Computed values

* Bi7Ni8MnY8 (310) (F-43m): r2SCAN surface energy 1.24 J/m²
* WHf2O6 (13-2) (C2/m): r2SCAN+U+rVV10 surface energy 1.36 J/m²
* Sn3Ti5O (11-22) (P6_3/mcm): r2SCAN surface energy 1.33 J/m²
* Sn2Zr (111) (Fddd): r2SCAN surface energy 1.08 J/m²
* Ga2NiO4 (001) (Imma): r2SCAN+U (remark: may be polar) surface energy 1.91 J/m²
* Sr2Pd2Sb (C2/c), (201) surface: r2SCAN surface energy 0.75 J/m²
* AlZnTi2 (110) (P4/mmm): r2SCAN surface energy 1.75 J/m²
* ZrBi8Lu7O32 (100) (I222): r2SCAN surface energy 1.05 J/m²
* ThY3Sb4 (201) (Cmmm): r2SCAN+rVV10 surface energy 0.75 J/m²
* CdAg2SiTe3Se (010) (Cm): r2SCAN (remark: perhaps lowered by a distortion) surface energy 0.37 J/m²
* ScLaSrO4 (100) (Cmc2_1): r2SCAN surface energy 0.99 J/m²
* orthorhombic Pt3Si (101): PBEsol surface energy 1.87 J/m²
* Mg7Ag16CaGe8O32 (100) (I-4): r2SCAN (remark: perhaps lowered by a distortion) surface energy 1.62 J/m²
* Al3CdSr (110) (I4mm): r2SCAN surface energy 0.96 J/m²
* GaRhLi2 (110) (F-43m): PBEsol surface energy 1.16 J/m²
* G-phase Al12Mn (211): r2SCAN surface energy 1.21 J/m²